compound	symmetry	case	functional	remark	result
EuFCl	P4/nmm	-	mBEEF	-	highest spin magnetic moment among all atomic sites 6.768 μB
BaIrAs2	R-3m	-	r2SCAN+SOC	-	mean atomic volume 22.7 Å³/atom
Cu3Zn5	Cmmm	-	r²SCAN	-	ρ_calc 8.410 g/cm3; average distance from each atom to its closest neighbor 2.560 Å; cell length a 6.936 Å; b lattice parameter 7.657 Å; c-axis length 3.849 Å; mean first-shell distance at the Cu site 2.671 Å
rock-salt sodium bromide	-	[110], [001] shear strain component = +3.38%	r²SCAN	-	frequency of the lowest Γ-point optical mode (negative values denote imaginary frequencies) 137.6 cm^-1
CsScS2	P-3m1	-	OFR2	-	mh* (harmonic average over directions) 0.523 mₑ
Pb2MgS2Se	P-3m1	-	PET-OMAD-S (machine-learned potential)	-	frequency of the lowest Γ-point optical mode (negative values denote imaginary frequencies) 48.09 cm^-1
MnP-type palladium monosilicide	Pnma	(100) in-plane biaxial strain of -3.6%, no out-of-plane cell relaxation	GGA-PBEsol	-	electronic DOS in a window of about ±0.2 eV centered on the Fermi energy 0.266 states/eV per atom; E(ε) − E(0) 50.47 meV/atom; mean in-plane normal stress in the tension-positive convention -16.82 GPa
Li2TlAsCl6	R-3	-	MACE-MPA-0 (machine-learned potential)	-	mean atomic volume 28.0 Å³/atom
TiBiS2	P-6m2	cell parameters taken from TiBiSe2	TM	-	magnetic moment 0.19 μB per atom
Nb5Ag	Cmmm	+3% [100] uniaxial strain, lateral dimensions fixed	HSE	-	calculated energy band gap 0.00 eV
MgIrZn2	P4/mmm	-	HSE	without LO-TO splitting	maximum zone-center phonon frequency (no LO-TO splitting) 318 cm^-1
In2MnZnF6	Fm-3m	(110) biaxial strain, ε = -2%	GGA-PBEsol	without LO-TO splitting	maximum zone-center phonon frequency (no LO-TO splitting) 471 cm^-1